Sc₄Ni₂CuZn (No. 166) by r²SCAN → bulk modulus 102 GPa
Hf₃Al (No. 194) by r²SCAN → bulk modulus 113 GPa
La₄Zn₃In (No. 166) by r²SCAN → bulk modulus 48 GPa
La₄Ir₂S (No. 12) by r²SCAN → bulk modulus 45 GPa